Ba2C12HF [P-6m2] | phonons alone in PBEsol, at 300 K | electronic mean free path ℓ at room temperature 19.0 nm
ScMg9N2 [R3m] | phonons alone in PBEsol, at 300 K | electronic mean free path ℓ at room temperature 16.7 nm
Sc3B3N [P-3m1] | phonons alone in PBEsol, at 300 K | electronic mean free path ℓ at room temperature 11.7 nm
ordered TaW0.5Mo1.5 [P-3m1] | the Boltzmann equation for a metal (on r2SCAN's electron-phonon coupling, with PBEsol's spin-orbit correction) | electronic mean free path ℓ at room temperature 19.0 nm | r2SCAN electron-phonon resistivity at room temperature, SOC-corrected where applicable 4.76 μΩ·cm | ρ(300 K) for 8 nm × 8 nm wire (r2SCAN, SOC-corrected where applicable) 13.6 μΩ·cm | electron transport relaxation time τtr at room temperature (Drude model, r2SCAN, incl. any SOC correction) 20.1 fs | maximum-to-minimum directional resistivity ratio from r2SCAN with any spin-orbit coupling correction 1.09 | r2SCAN electron-phonon resistivity at room temperature in the lowest-resistivity direction, including any SOC correction 4.63 μΩ·cm
Sc12C5S7 [C2/m] | phonons alone in PBEsol, at 300 K | electronic mean free path ℓ at room temperature 13.6 nm
Ir3Bi2S2 [R-3m] | phonons alone in PBEsol, at 300 K | electronic mean free path ℓ at room temperature 9.6 nm
C14 Laves phase ScTc2 | phonons alone in PBEsol, at 300 K | electronic mean free path ℓ at room temperature 1.9 nm
Nb5TcNi2B6 [Amm2] | phonons alone in PBEsol, at 300 K | electronic mean free path ℓ at room temperature 5.9 nm
K8LiTe [P3m1] | phonons alone in PBEsol, at 300 K | electronic mean free path ℓ at room temperature 24.9 nm
orthorhombic NiGe [Pnma] | phonons alone in PBEsol, at 300 K | electronic mean free path ℓ at room temperature 13.8 nm
HfTaC2 [R-3m] | phonons alone in PBEsol, at 300 K | electronic mean free path ℓ at room temperature 7.3 nm
ScHfInN [P-6m2] | phonons alone in PBEsol, at 300 K | electronic mean free path ℓ at room temperature 18.3 nm
WC-type VN | phonons alone in PBEsol, at 300 K | electronic mean free path ℓ at room temperature 31.4 nm
VOs3B8 [P63/mmc] | phonons alone in PBEsol, at 300 K | electronic mean free path ℓ at room temperature 14.8 nm
CsCl-type CaPd [Pm-3m] | phonons alone in PBEsol, at 300 K | electronic mean free path ℓ at room temperature 22.1 nm
Sc2Mg12N3 [P-3m1] | phonons alone in PBEsol, at 300 K | electronic mean free path ℓ at room temperature 14.6 nm